DFT results

1. NiNb₃(PO₄)₆ (P1): r²SCAN+U E_hull 12 meV/atom, mass per unit volume 3.22 g cm⁻³